{"formula": "intermetallic ScCoNi2Ga4", "sg": "R-3m", "xc": "DFT (r2SCAN)", "imaginary part of the dielectric constant due to interband transitions at 0.5 eV": 67, "imaginary part of the dielectric constant due to interband transitions at 0.75 eV": 45, "imaginary part of the dielectric constant due to interband transitions at 1 eV": 30, "imaginary part of the dielectric constant due to interband transitions at 1.25 eV": 24, "imaginary part of the dielectric constant due to interband transitions at 1.5 eV": 20, "imaginary part of the dielectric constant due to interband transitions at 2 eV": 14}
{"formula": "intermetallic YPdCuGa2", "sg": "I-4m2", "xc": "DFT (r2SCAN)", "imaginary part of the dielectric constant due to interband transitions at 3 eV": 6.7, "imaginary part of the dielectric constant due to interband transitions at 5 eV": 9.2}
{"formula": "yttrium rhodium hydride (YRhH3)", "sg": "Cmcm", "xc": "DFT (r2SCAN)", "imaginary part of the dielectric constant due to interband transitions at 0.5 eV": 5.4, "imaginary part of the dielectric constant due to interband transitions at 0.75 eV": 5.6, "imaginary part of the dielectric constant due to interband transitions at 1 eV": 4.0, "imaginary part of the dielectric constant due to interband transitions at 1.25 eV": 3.2, "imaginary part of the dielectric constant due to interband transitions at 1.5 eV": 8.3, "imaginary part of the dielectric constant due to interband transitions at 2 eV": 13}
{"formula": "ScZnSi", "sg": "P63/mmc", "xc": "DFT (r2SCAN)", "imaginary part of the dielectric constant due to interband transitions at 3 eV": 13, "imaginary part of the dielectric constant due to interband transitions at 5 eV": 12}
{"formula": "rhodium zinc germanide (Rh4Zn3Ge)", "sg": "R-3m", "xc": "DFT (r2SCAN)", "imaginary part of the dielectric constant due to interband transitions at 0.5 eV": 24, "imaginary part of the dielectric constant due to interband transitions at 0.75 eV": 15, "imaginary part of the dielectric constant due to interband transitions at 1 eV": 15, "imaginary part of the dielectric constant due to interband transitions at 1.25 eV": 16, "imaginary part of the dielectric constant due to interband transitions at 1.5 eV": 17, "imaginary part of the dielectric constant due to interband transitions at 2 eV": 17}
{"formula": "intermetallic RhZn2", "sg": "Cmcm", "xc": "DFT (r2SCAN)", "imaginary part of the dielectric constant due to interband transitions at 0.5 eV": 25, "imaginary part of the dielectric constant due to interband transitions at 0.75 eV": 23, "imaginary part of the dielectric constant due to interband transitions at 1 eV": 27, "imaginary part of the dielectric constant due to interband transitions at 1.25 eV": 26, "imaginary part of the dielectric constant due to interband transitions at 1.5 eV": 28, "imaginary part of the dielectric constant due to interband transitions at 2 eV": 18}
{"formula": "Sr2ZnPtO6", "sg": "R-3", "xc": "DFT (r2SCAN)", "imaginary part of the dielectric constant due to interband transitions at 3 eV": 1.2, "imaginary part of the dielectric constant due to interband transitions at 5 eV": 3.9}
{"formula": "TaFe4In", "sg": "F-43m", "xc": "DFT (r2SCAN)", "imaginary part of the dielectric constant due to interband transitions at 0.5 eV": 88, "imaginary part of the dielectric constant due to interband transitions at 0.75 eV": 60, "imaginary part of the dielectric constant due to interband transitions at 1 eV": 43, "imaginary part of the dielectric constant due to interband transitions at 1.25 eV": 30, "imaginary part of the dielectric constant due to interband transitions at 1.5 eV": 37, "imaginary part of the dielectric constant due to interband transitions at 2 eV": 23}
{"formula": "intermetallic CaMgPd2Ga2", "sg": "P-3m1", "xc": "DFT (r2SCAN)", "imaginary part of the dielectric constant due to interband transitions at 0.5 eV": 38, "imaginary part of the dielectric constant due to interband transitions at 0.75 eV": 35, "imaginary part of the dielectric constant due to interband transitions at 1 eV": 29, "imaginary part of the dielectric constant due to interband transitions at 1.25 eV": 14, "imaginary part of the dielectric constant due to interband transitions at 1.5 eV": 13, "imaginary part of the dielectric constant due to interband transitions at 2 eV": 10}
{"formula": "intermetallic CaHfZn2", "sg": "P4/mmm", "xc": "DFT (r2SCAN)", "imaginary part of the dielectric constant due to interband transitions at 0.5 eV": 12, "imaginary part of the dielectric constant due to interband transitions at 0.75 eV": 29, "imaginary part of the dielectric constant due to interband transitions at 1 eV": 26, "imaginary part of the dielectric constant due to interband transitions at 1.25 eV": 22, "imaginary part of the dielectric constant due to interband transitions at 1.5 eV": 20, "imaginary part of the dielectric constant due to interband transitions at 2 eV": 19}
{"formula": "cobalt palladium telluride (Co2PdTe4)", "sg": "Fd-3m", "xc": "DFT (r2SCAN)", "imaginary part of the dielectric constant due to interband transitions at 3 eV": 14, "imaginary part of the dielectric constant due to interband transitions at 5 eV": 5.9}
{"formula": "La4BiTe2S", "sg": "P2/m", "xc": "r2SCAN+rVV10", "imaginary part of the dielectric constant due to interband transitions at 0.5 eV": 36, "imaginary part of the dielectric constant due to interband transitions at 0.75 eV": 25, "imaginary part of the dielectric constant due to interband transitions at 1 eV": 12, "imaginary part of the dielectric constant due to interband transitions at 1.25 eV": 5.8, "imaginary part of the dielectric constant due to interband transitions at 1.5 eV": 3.7, "imaginary part of the dielectric constant due to interband transitions at 2 eV": 4.3}
{"formula": "intermetallic BaCuIn4", "sg": "Pmma", "xc": "DFT (r2SCAN)", "imaginary part of the dielectric constant due to interband transitions at 3 eV": 12, "imaginary part of the dielectric constant due to interband transitions at 5 eV": 3.5}
{"formula": "intermetallic Cr3Ni5", "sg": "Cmmm", "xc": "DFT (r2SCAN)", "imaginary part of the dielectric constant due to interband transitions at 3 eV": 22, "imaginary part of the dielectric constant due to interband transitions at 5 eV": 7.1}
{"formula": "intermetallic Ti5Zn4Ga", "sg": "P4/mmm", "xc": "DFT (r2SCAN)", "imaginary part of the dielectric constant due to interband transitions at 0.5 eV": 41, "imaginary part of the dielectric constant due to interband transitions at 0.75 eV": 31, "imaginary part of the dielectric constant due to interband transitions at 1 eV": 26, "imaginary part of the dielectric constant due to interband transitions at 1.25 eV": 24, "imaginary part of the dielectric constant due to interband transitions at 1.5 eV": 22, "imaginary part of the dielectric constant due to interband transitions at 2 eV": 17}
{"formula": "intermetallic SrIrIn4", "sg": "Cmcm", "xc": "DFT (r2SCAN)", "imaginary part of the dielectric constant due to interband transitions at 0.5 eV": 97, "imaginary part of the dielectric constant due to interband transitions at 0.75 eV": 59, "imaginary part of the dielectric constant due to interband transitions at 1 eV": 41, "imaginary part of the dielectric constant due to interband transitions at 1.25 eV": 29, "imaginary part of the dielectric constant due to interband transitions at 1.5 eV": 24, "imaginary part of the dielectric constant due to interband transitions at 2 eV": 19}
{"formula": "intermetallic SrAgAuSn2", "sg": "I-4m2", "xc": "DFT (r2SCAN)", "imaginary part of the dielectric constant due to interband transitions at 3 eV": 15, "imaginary part of the dielectric constant due to interband transitions at 5 eV": 5.3}
{"formula": "silver niobium telluride (AgNbTe2)", "sg": "Cm", "xc": "r2SCAN+rVV10", "imaginary part of the dielectric constant due to interband transitions at 0.5 eV": 14, "imaginary part of the dielectric constant due to interband transitions at 0.75 eV": 13, "imaginary part of the dielectric constant due to interband transitions at 1 eV": 10, "imaginary part of the dielectric constant due to interband transitions at 1.25 eV": 7.0, "imaginary part of the dielectric constant due to interband transitions at 1.5 eV": 9.4, "imaginary part of the dielectric constant due to interband transitions at 2 eV": 10}
{"formula": "vanadium molybdenum phosphide (VMoP2)", "sg": "Imm2", "xc": "DFT (r2SCAN)", "imaginary part of the dielectric constant due to interband transitions at 0.5 eV": 46, "imaginary part of the dielectric constant due to interband transitions at 0.75 eV": 15, "imaginary part of the dielectric constant due to interband transitions at 1 eV": 12, "imaginary part of the dielectric constant due to interband transitions at 1.25 eV": 14, "imaginary part of the dielectric constant due to interband transitions at 1.5 eV": 23, "imaginary part of the dielectric constant due to interband transitions at 2 eV": 23}
{"formula": "BaAlGeF", "sg": "P4/nmm", "xc": "DFT (r2SCAN)", "imaginary part of the dielectric constant due to interband transitions at 0.5 eV": 0.29, "imaginary part of the dielectric constant due to interband transitions at 0.75 eV": 4.8, "imaginary part of the dielectric constant due to interband transitions at 1 eV": 1.6, "imaginary part of the dielectric constant due to interband transitions at 1.25 eV": 1.8, "imaginary part of the dielectric constant due to interband transitions at 1.5 eV": 1.4, "imaginary part of the dielectric constant due to interband transitions at 2 eV": 1.9}
{"formula": "intermetallic Nb3V8In", "sg": "P3m1", "xc": "DFT (r2SCAN)", "imaginary part of the dielectric constant due to interband transitions at 3 eV": 21, "imaginary part of the dielectric constant due to interband transitions at 5 eV": 12}
{"formula": "copper gold silicide (CuAu5Si)", "sg": "P4/mmm", "xc": "DFT (r2SCAN)", "imaginary part of the dielectric constant due to interband transitions at 0.5 eV": 98, "imaginary part of the dielectric constant due to interband transitions at 0.75 eV": 42, "imaginary part of the dielectric constant due to interband transitions at 1 eV": 26, "imaginary part of the dielectric constant due to interband transitions at 1.25 eV": 20, "imaginary part of the dielectric constant due to interband transitions at 1.5 eV": 20, "imaginary part of the dielectric constant due to interband transitions at 2 eV": 9.5}
{"formula": "rubidium gold oxide (Rb4AuO)", "sg": "Cmcm", "xc": "r2SCAN+rVV10", "imaginary part of the dielectric constant due to interband transitions at 0.5 eV": 11, "imaginary part of the dielectric constant due to interband transitions at 0.75 eV": 5.9, "imaginary part of the dielectric constant due to interband transitions at 1 eV": 4.3, "imaginary part of the dielectric constant due to interband transitions at 1.25 eV": 4.2, "imaginary part of the dielectric constant due to interband transitions at 1.5 eV": 2.1, "imaginary part of the dielectric constant due to interband transitions at 2 eV": 1.0}
{"formula": "Ca5MgZn6", "sg": "Immm", "xc": "DFT (r2SCAN)", "imaginary part of the dielectric constant due to interband transitions at 3 eV": 6.0, "imaginary part of the dielectric constant due to interband transitions at 5 eV": 4.2}
{"formula": "intermetallic Ca3AgAl8", "sg": "R3m", "xc": "DFT (r2SCAN)", "imaginary part of the dielectric constant due to interband transitions at 0.5 eV": 92, "imaginary part of the dielectric constant due to interband transitions at 0.75 eV": 45, "imaginary part of the dielectric constant due to interband transitions at 1 eV": 37, "imaginary part of the dielectric constant due to interband transitions at 1.25 eV": 30, "imaginary part of the dielectric constant due to interband transitions at 1.5 eV": 26, "imaginary part of the dielectric constant due to interband transitions at 2 eV": 19}
{"formula": "Y8Sn3SbTe4", "sg": "R-3m", "xc": "r2SCAN+rVV10", "imaginary part of the dielectric constant due to interband transitions at 3 eV": 9.0, "imaginary part of the dielectric constant due to interband transitions at 5 eV": 8.6}
{"formula": "Sc5ON4", "sg": "Immm", "xc": "DFT (r2SCAN)", "imaginary part of the dielectric constant due to interband transitions at 0.5 eV": 20, "imaginary part of the dielectric constant due to interband transitions at 0.75 eV": 4.6, "imaginary part of the dielectric constant due to interband transitions at 1 eV": 1.8, "imaginary part of the dielectric constant due to interband transitions at 1.25 eV": 0.90, "imaginary part of the dielectric constant due to interband transitions at 1.5 eV": 0.53, "imaginary part of the dielectric constant due to interband transitions at 2 eV": 0.26}
{"formula": "intermetallic CaPd2Al", "sg": "Pmmn", "xc": "DFT (r2SCAN)", "imaginary part of the dielectric constant due to interband transitions at 3 eV": 6.4, "imaginary part of the dielectric constant due to interband transitions at 5 eV": 4.2}
{"formula": "erbium nickel boride (ErNiB4)", "sg": "I4/mmm", "xc": "DFT (r2SCAN)", "imaginary part of the dielectric constant due to interband transitions at 0.5 eV": 46, "imaginary part of the dielectric constant due to interband transitions at 0.75 eV": 40, "imaginary part of the dielectric constant due to interband transitions at 1 eV": 23, "imaginary part of the dielectric constant due to interband transitions at 1.25 eV": 21, "imaginary part of the dielectric constant due to interband transitions at 1.5 eV": 21, "imaginary part of the dielectric constant due to interband transitions at 2 eV": 17}
{"formula": "lanthanum rhodium tin phosphide (LaRh2SnP)", "sg": "P4/nmm", "xc": "DFT (r2SCAN)", "imaginary part of the dielectric constant due to interband transitions at 3 eV": 10, "imaginary part of the dielectric constant due to interband transitions at 5 eV": 7.6}
{"formula": "intermetallic TiGa2", "sg": "Cmmm", "xc": "DFT (r2SCAN)", "imaginary part of the dielectric constant due to interband transitions at 0.5 eV": 49, "imaginary part of the dielectric constant due to interband transitions at 0.75 eV": 36, "imaginary part of the dielectric constant due to interband transitions at 1 eV": 30, "imaginary part of the dielectric constant due to interband transitions at 1.25 eV": 32, "imaginary part of the dielectric constant due to interband transitions at 1.5 eV": 24, "imaginary part of the dielectric constant due to interband transitions at 2 eV": 23}
{"formula": "intermetallic AcPd4Cd", "sg": "F-43m", "xc": "DFT (r2SCAN)", "imaginary part of the dielectric constant due to interband transitions at 0.5 eV": 20, "imaginary part of the dielectric constant due to interband transitions at 0.75 eV": 20, "imaginary part of the dielectric constant due to interband transitions at 1 eV": 37, "imaginary part of the dielectric constant due to interband transitions at 1.25 eV": 39, "imaginary part of the dielectric constant due to interband transitions at 1.5 eV": 25, "imaginary part of the dielectric constant due to interband transitions at 2 eV": 28}